{"compound": "orthorhombic CdBeO2", "space_group": "Pna2_1", "system": "(110) slab", "method": "r²SCAN", "γ_surf [J m-2]": 1.08}
{"compound": "CsMgI3", "space_group": "P63/mmc", "system": "(21-31) surface", "method": "r2SCAN+rVV10", "γ_surf [J m-2]": 0.22}
{"compound": "hexagonal YCo5", "space_group": "P6/mmm", "system": "(11-20) slab", "method": "r²SCAN", "γ_surf [J m-2]": 1.98}
{"compound": "orthorhombic CsCoGaRuO6", "space_group": "C222_1", "system": "(001) slab", "method": "r2SCAN+rVV10", "γ_surf [J m-2]": 0.41}
{"compound": "trigonal CsBiTe2", "space_group": "P-3m1", "system": "(01-12) slab", "method": "r2SCAN+rVV10", "γ_surf [J m-2]": 0.32}
{"compound": "monoclinic Cu11Au7Si2", "space_group": "Cm", "system": "(11-2) slab", "method": "r²SCAN", "γ_surf [J m-2]": 1.24}
{"compound": "Ba3Pt7Au8", "space_group": "P-62m", "system": "(11-20) surface", "method": "r²SCAN", "γ_surf [J m-2]": 1.19}
{"compound": "rhombohedral CsZr4N5", "space_group": "R-3m", "system": "(0001) slab", "method": "r2SCAN+rVV10", "γ_surf [J m-2]": 1.31}
{"compound": "tetragonal Hf2VSi2", "space_group": "P4/mbm", "system": "(001) slab", "method": "r²SCAN", "γ_surf [J m-2]": 2.50}
{"compound": "monoclinic Zn24Be3S26", "space_group": "Cm", "system": "(10-1) slab", "method": "r²SCAN", "γ_surf [J m-2]": 0.58}
{"compound": "monoclinic W4Ni5Pt3", "space_group": "P2", "system": "(13-1) slab, without spin polarization", "method": "r²SCAN", "γ_surf [J m-2]": 2.71}
{"compound": "orthorhombic CuTcO4", "space_group": "Pna2_1", "system": "(011) slab", "method": "r2SCAN+U+rVV10", "γ_surf [J m-2]": 0.28}
{"compound": "OsSi2", "space_group": "C2/m", "system": "(11-1) surface", "method": "r²SCAN", "γ_surf [J m-2]": 1.93}
{"compound": "Sr23Zr4GeO32", "space_group": "Cm", "system": "(110) surface", "method": "r²SCAN", "remark": "may be polar", "γ_surf [J m-2]": 0.66}
{"compound": "Mg2WMoN4", "space_group": "Pmmn", "system": "(021) surface", "method": "r²SCAN", "γ_surf [J m-2]": 2.97}
{"compound": "Zr8Ru2N5", "space_group": "P-3m1", "system": "(10-10) surface", "method": "r²SCAN", "γ_surf [J m-2]": 1.71}